Calculations on chd* → cyclo[CH₂CHCHCHCHCH]* + H* over molybdenum (110) precovered with 2.9 (CH₃)₃CN adsorbates per nm² (1.75 nm² cell, chd: 1,3-cyclohexadiene) with r2SCAN+rVV10//rev-vdW-DF2 (remark: the same calculation in rev-vdW-DF2 missed its lab check on clean surfaces' barriers) yield an activation energy from the adsorbed reactant of 0.35 eV.
Calculations on the reaction Al(CH3)2Cl* → Al(CH3)Cl* + CH3* on Al-terminated RuAl(100) precovered with 2.5 (EtCp) per nm² (supercell area of 1.61 nm²) with RPBE//rev-vdW-DF2 (remark: the barrier may be too high, as the path starts above the reactants' lowest state; the saddle has no imaginary mode on a rigid slab; the layer rearranges into a higher form than its reference, and a lower one may exist; the search may have missed a lower arrangement of the layer; the reactant is unbound in this method, so this means little) yield an activation energy from the adsorbed reactant of 1.08 eV.
With RPBE//rev-vdW-DF2, we obtain for the surface reaction Al(CH₃)₂Cl₂* → Al(CH₃)Cl₂* + CH₃* on θ-phase CuAl₂(101) (Al/Cu termination) (remark: DFT didn't follow the whole path) an activation energy from the adsorbed reactant of 0.75 eV.
With RPBE//rev-vdW-DF2, we obtain for the reaction Ru(cymene)(tmm)* → Ru(cyclo[C(CH(CH3)2)CHCHC(CH2)CHCH])(tmm)* + H* on Ru(0001) precovered with 7.5 O per nm² (1.59 nm² cell, cymene: p-cymene, tmm: trimethylenemethane) (remark: the barrier may be too high, as the path starts above the reactants' lowest state; the reactant is unbound in this method, so this means little) an activation energy from the adsorbed reactant of 1.72 eV.
Calculations on the bond-breaking step SiCl₃OH* → SiCl₃* + OH* on the Mo/Si-terminated (110) slab of tetragonal MoSi₂ with RPBE//rev-vdW-DF2 yield an activation energy from the adsorbed reactant of 0.81 eV and a transition-state level on the energy profile, with the gas-phase reactant as zero of 0.51 eV.
With r2SCAN+rVV10//rev-vdW-DF2, we obtain for the H-elimination step cyclo[C(CH₂CH₃)CH₂CH₂CH₂CH₂]* → cyclo[C(CH₂CH₃)CH₂CH₂CH₂CH]* + H* on an Rh(100) slab (remark: the same calculation in rev-vdW-DF2 missed its lab check) an activation energy from the adsorbed reactant of 0.05 eV.
With rev-vdW-DF2, we obtain for the C₂H₂* → CHC* + H* step on CsCl-type RuSi(110) with Ru/Si termination and a SiCl precoverage of 9.3 nm⁻² (supercell area of 0.97 nm²) (remark: this method missed its lab check on clean surfaces' barriers; the surface itself rearranges; the layer rearranges into a lower form than its reference; the layer has a lower arrangement that the search missed; the top lies below the separated reactants or products) an activation energy from the adsorbed reactant of 1.44 eV.
Calculations on the reaction HCOOH* → HCO* + OH* on Ir(211) precovered with 1.6 hfac per nm² (1.82 nm² cell, hfac: hexafluoroacetylacetonate) with rev-vdW-DF2 (remark: this method missed its lab check on clean surfaces' barriers; the barrier may be too high, as the path starts above the reactants' lowest state) yield an activation energy from the adsorbed reactant of 0.96 eV and a reverse activation barrier from the separately adsorbed products of 1.50 eV.
Calculations on O atom transfer from adsorbed CH₃CO to the Al-terminated NiAl(100) surface, leaving CH₃C* with RPBE//rev-vdW-DF2 yield an activation energy from the adsorbed reactant of 0.35 eV.
With rev-vdW-DF2, we obtain for the reaction CH3* → CH2* + H* on Si-terminated MnP-type RhSi(011) (axes b < a < c) precovered with 8.8 CH3 per nm² (supercell area of 1.58 nm²) (remark: this method missed its lab check on clean surfaces' barriers; the layer rearranges into a lower form than its reference; the layer has a lower arrangement that the search missed; counts from the reactant's rearranged layer; the search may have missed a lower arrangement of the layer) an activation energy from the adsorbed reactant of 0.75 eV.
With rev-vdW-DF2, we obtain for N atom transfer from adsorbed CH₃C(CH₃)N to the Al-terminated Ni₂Al₃(101̄1) surface, leaving CH₃CCH₃* (remark: this method missed its lab check) an activation energy from the adsorbed reactant of 0.85 eV.
With RPBE//rev-vdW-DF2, we obtain for loss of the acetylacetonate ligand from Al(acac)(CH₃)₂* giving Al(CH₃)₂* + acac* on Co(0001) (acac: acetylacetonate) (remark: a lower path, on which other bonds change too, may exist; only an estimate, as no saddle converged; further bonds break past the saddle; the reactant is unbound in this method, so this means little) an activation energy from the adsorbed reactant of 1.55 eV.
Calculations on the surface reaction PtF₄_ads → PtF₃_ads + F_ads on single-crystal Pt(111) with r2SCAN+rVV10//rev-vdW-DF2 (remark: the same calculation in rev-vdW-DF2 missed its lab check) yield an activation energy from the adsorbed reactant of 0.65 eV.
With RPBE//rev-vdW-DF2, we obtain for the bond-breaking step that turns adsorbed SiClF into adsorbed SiCl plus fluorine adatom on Co/Si-terminated CoSi₂(110) an activation energy from the adsorbed reactant of 0.69 eV.
Calculations on the reaction Si2Cl6* → 2 SiCl3* on Ni/Si-terminated NiSi(111) precovered with 7.8 Ni per nm² (supercell area of 1.16 nm²) with r2SCAN+rVV10//rev-vdW-DF2 (remark: the same calculation in rev-vdW-DF2 missed its lab check on clean surfaces' barriers; an adsorbed state may be short-lived; the path may rise further; only an estimate, as no saddle converged; the top lies below the separated reactants or products) yield an activation energy from the adsorbed reactant of -0.09 eV.
Calculations on the reaction Al(N(CH3)2)(hfac)* → Al(N(CH3)2)* + hfac* on Al/Cu-terminated η2-CuAl(001) (axes b < c < a) (hfac: hexafluoroacetylacetonate) with rev-vdW-DF2 (remark: this method missed its lab check; the barrier may be too low, as DFT didn't follow the whole path) yield an activation energy from the adsorbed reactant of 1.50 eV.
With RPBE//rev-vdW-DF2, we obtain for the reaction HfH(Cp)* → HfH* + (Cp)* on Hf/N-terminated HfN(100) an activation energy from the adsorbed reactant of 2.12 eV.